{"compound": "NbCo2", "space_group": "C2/m", "method": "r²SCAN+rVV10", "largest atomic moment [μB]": 1.88, "magnetisation [T]": 0.00, "size of the spin polarisation at Fermi level [%]": 0.00}
{"compound": "Sc2IrO5", "space_group": "C2/c", "method": "r2SCAN", "largest atomic moment [μB]": 0.42, "magnetisation [T]": 0.00, "lead of parallel spins over the best other order [meV per magnetic atom]": -35}
{"compound": "ZrNb2O5", "space_group": "P-1", "method": "r2SCAN", "remark": "the magnetic order is undecided", "largest atomic moment [μB]": 0.15, "magnetisation [T]": 0.02}
{"compound": "CrN", "space_group": "P-6m2", "method": "r2SCAN", "largest atomic moment [μB]": 1.79, "magnetisation [T]": 0.00, "size of the spin polarisation at Fermi level [%]": 0.00, "lead of parallel spins over the best other order [meV per magnetic atom]": -76.7, "experimental value": "CrN (phase not stated): ordered moment = 2.4 μB (for Cr, 77 K)"}
{"compound": "Ca2YP", "space_group": "Ibam", "method": "r2SCAN", "largest atomic moment [μB]": 0.02, "magnetisation [T]": 0.02, "size of the spin polarisation at Fermi level [%]": 33}
{"compound": "MgTiTe", "space_group": "P4/nmm", "method": "r²SCAN+rVV10", "largest atomic moment [μB]": 0.73, "magnetisation [T]": 0.00, "size of the spin polarisation at Fermi level [%]": 0.00, "lead of parallel spins over the best other order [meV per magnetic atom]": -18}
{"compound": "Co2Zn3Sb4", "space_group": "P21", "method": "r²SCAN+rVV10", "largest atomic moment [μB]": 0.95, "magnetisation [T]": 0.00, "size of the spin polarisation at Fermi level [%]": 0.00}
{"compound": "PtO(NO3)2", "space_group": "Cmme", "method": "r²SCAN+rVV10", "remark": "the magnetic order is undecided", "largest atomic moment [μB]": 0.19, "magnetisation [T]": 0.00, "size of the spin polarisation at Fermi level [%]": 0.00, "lead of parallel spins over the best other order [meV per magnetic atom]": 0.0}
{"compound": "MnHf3Te4", "space_group": "P-3m1", "method": "r²SCAN+rVV10", "remark": "the magnetic order is undecided", "largest atomic moment [μB]": 4.09, "magnetisation [T]": 0.00, "size of the spin polarisation at Fermi level [%]": 0.00, "lead of parallel spins over the best other order [meV per magnetic atom]": 0.0}
{"compound": "Fe2NiSb2", "space_group": "P-6m2", "method": "r2SCAN", "largest atomic moment [μB]": 2.77, "magnetisation [T]": 0.00, "size of the spin polarisation at Fermi level [%]": 0.00, "lead of parallel spins over the best other order [meV per magnetic atom]": -47.7}
{"compound": "V3FeNi2Si3", "space_group": "Amm2", "method": "r2SCAN", "largest atomic moment [μB]": 1.99, "magnetisation [T]": 0.00, "size of the spin polarisation at Fermi level [%]": 0.00, "lead of parallel spins over the best other order [meV per magnetic atom]": -10}
{"compound": "ZnNiFeGaO5", "space_group": "P3m1", "method": "r²SCAN+U", "largest atomic moment [μB]": 3.98, "magnetisation [T]": 0.00, "lead of parallel spins over the best other order [meV per magnetic atom]": -46}